Computed values

Sc2Mn3RhSi4 [P-4m2] by r²SCAN => formation energy per atom -0.69 eV per atom
CaZnGeO₄ [#62] by r²SCAN+U => formation energy per atom -2.35 eV per atom
HoHfGe [#129] by r²SCAN => formation energy per atom -0.75 eV per atom
Mg6TiO8 [Fm-3m] by r²SCAN => formation energy per atom -3.06 eV per atom
CrZrTe₄ [#10] by rev-vdW-DF2 => formation energy per atom -0.50 eV per atom
GaTi₈N₄ [#87] by DFT-LDA => formation energy per atom -1.53 eV per atom
Sr₃Cu₂Sc₂O₅S₂ [#139] by r²SCAN => formation energy per atom -2.65 eV per atom
LaNi₂P₂ [#139] by r²SCAN => formation energy per atom -1.05 eV per atom
bismuth(III) azide [#2] by r²SCAN => formation energy per atom 0.59 eV per atom
Mg2Rh [I4/mmm] by r²SCAN => formation energy per atom -0.44 eV per atom
ScHf5N6 [C2/m] by r²SCAN => formation energy per atom -1.97 eV per atom
Rh₆CuGa₅ [#65] by r²SCAN => formation energy per atom -0.67 eV per atom
CuMg₂V₂O₈ [#14] by r²SCAN+U+rVV10 => formation energy per atom -2.39 eV per atom
NaLaTi2O6 [R3] by r²SCAN => formation energy per atom -3.31 eV per atom
Ca₅ZnO₆ [#12] by r²SCAN => formation energy per atom -2.91 eV per atom
PrAgGa [#44] by r²SCAN => formation energy per atom -0.55 eV per atom
Zn₂GeSe₄ [#121] by r²SCAN => formation energy per atom -0.61 eV per atom
Sr₂CdO₃ [#71] by r²SCAN => formation energy per atom -2.39 eV per atom
Be₁₅Ge₁₆BiP₃₂ [#81] by HSE => formation energy per atom -0.27 eV per atom
Cu₄SnGe [#63] by r²SCAN => formation energy per atom 0.03 eV per atom
AgIn4GaSe8 [P-42m] by r²SCAN+rVV10 => formation energy per atom -0.62 eV per atom
Cu₆CoO₈ [#225] by r²SCAN => formation energy per atom -0.77 eV per atom
Ca₂P₆O₁₇ [#4] by r²SCAN+rVV10 => formation energy per atom -2.59 eV per atom
Ti3NbIr2 [P4mm] by r²SCAN => formation energy per atom -0.68 eV per atom